Calculations on ZrPtSi4 (Amm2, no. 38) with PET-MAD-S 1.6 (machine-learned potential) (remark: doubtful: it relaxed to a cell whose proportions differ from the given one's by over 8%) yield a volume of 15 Å3/atom.

With GGA-PBE, we obtain for Nb2MnSi6 (C222) (+2% biaxial strain in the (001) plane) a volume of 14 Å3/atom.